Simulation summary

SrCp2 adsorbed on hydroxylated α-Al2O3(0001), with 15.3 bridging OH per nm² (coverage 0.73 × 10¹⁴ cm⁻², molecular state) was studied in HSE06-D3//r²SCAN+rVV10 (remark: not checked against measurements), where its electronic adsorption energy ΔE_ads, exothermic negative equals -1.99 eV.

cyclo-C(CHCH3)CHCHCHCH adsorbed on the Al/Co-terminated CoAl(110) surface was studied in rev-vdW-DF2 (remark: this method missed its lab check), where its adsorbate binding energy (negative = attractive) equals -2.40 eV and its formation energy relative to CH4(g) and H2(g) equals 5.87 eV.